Cd3In3Bi3SeS2 [Cm]
functional: r²SCAN
calculated band gap: 0.0 eV

ScZr$_2$Al [P4/mmm]
functional: PBEsol
calculated band gap: 0.0 eV